DFT results

formula; case; functional; ΔZPE of reaction (separated reactants → product) [eV]
otherwise H-covered Si(110); reaction BH3(g) → BH2* + H* (dissociative adsorption) at two top atoms that surface each other across a trough (bare Si and bare Si), 1.25 nm² cell; r2SCAN+rVV10; 0.05